DFT results

Mg5ZrTa3 in No. 12, C2/m ordering, 50% unlike pairs / HSE06 (remark: doubtful: it includes the strain energy of another functional's geometry) / energy relative to the Imm2 ordering: 2.076 meV per atom
Ag3Pd5 in C2/m, C2/m order with 46% unlike pairs / EAM (force field) / energy relative to the Imm2 ordering: -4.920 meV per atom
SnPb2STe2 in No. 12, Immm site ordering / HSE06 / energy relative to the Imm2 ordering: 9.757 meV per atom
ordered WS0.5Se1.5 in No. 12 / HSE06+D3(BJ) (remark: doubtful: it includes the strain energy of another functional's geometry) / energy relative to the Imm2 ordering: 0.070 meV per atom
SnSc2Se2Te2 in No. 5, C2 site ordering / LC-ωPBE (remark: doubtful: it includes the strain energy of another functional's geometry) / energy relative to the Imm2 ordering: -23.99 meV per atom
ordered Ba0.5Sr0.5ZrO3 in No. 51, Pmma ordering, 67% unlike pairs / r²SCAN / energy relative to the Imm2 ordering: 1.932 meV per atom
Sn3SSeTe in No. 5, C2 ordering, 71% unlike pairs / r2SCANh (remark: doubtful: it includes the strain energy of another functional's geometry) / energy relative to the Imm2 ordering: -5.904 meV per atom
Cu2GeTe3 in No. 9 / HSE06 (remark: doubtful: it includes the strain energy of another functional's geometry) / energy relative to the Imm2 ordering: -0.746 meV per atom
Cd2SnZn2Te5 in Cc / WC (remark: doubtful: it includes the strain energy of another functional's geometry) / energy relative to the Imm2 ordering: -9.632 meV per atom
SrMg2Ti2O7 in P1, Cm order with 67% unlike pairs / SevenNet-0 (machine-learned potential) / energy relative to the Imm2 ordering: 103.7 meV per atom
LiGe2P3 in No. 8 / MS2 (remark: doubtful: it includes the strain energy of another functional's geometry) / energy relative to the Imm2 ordering: 79.15 meV per atom
Ti3Pt2NiSi3 in Cc / HSE06 / energy relative to the Imm2 ordering: 0.245 meV per atom
Pb4Se3Te in Cmmm / MACE-MPA-0 (machine-learned potential) / energy relative to the Imm2 ordering: -6.467 meV per atom
In2AsPS6 in No. 59 / N12-SX (remark: doubtful: it includes the strain energy of another functional's geometry) / energy relative to the Imm2 ordering: -0.888 meV per atom